DFT results

## gaseous SeH(hmds)⁻, doublet, anion of: (bis(trimethylsilyl)amido)hydridoselenium
ωB97X-D3(BJ) results
Hirshfeld charge on Se: -0.24 e
partial charge (Hirshfeld) of the lone H on central Se: 0.01 e
Hirshfeld charge on the hexamethyldisilazide ligand: -0.77 e
Hirshfeld spin population on the Se atom: 0.58
Hirshfeld spin population on the terminal H atom bonded to the central Se: 0.01
Hirshfeld spin population on the bis(trimethylsilyl)amido ligand: 0.41

## gaseous SeH(NEt2), name: (diethylamido)hydridoselenium
ωB97X-D3(BJ) results
Hirshfeld charge on Se: 0.05 e
partial charge (Hirshfeld) of the lone H on central Se: 0.02 e
Hirshfeld partial charge on the diethylamino group: -0.07 e